Computed values

RPBE//r2SCAN+rVV10 run on Ru(101̄0) with a terrace F coverage of 4.4 nm⁻², etch step *RuF2 + *F → RuF3(g) (the Ru is an adatom, and takes F from the terrace), 0.92 nm² slab cell (remark: not checked against measurements; its electronic state is in doubt; r2SCAN+rVV10's magnetism here may be an artefact; the open-shell product is less sure) finished: overall activation barrier including product desorption (maximum energy increase from any state to a subsequent one) = 3.29 eV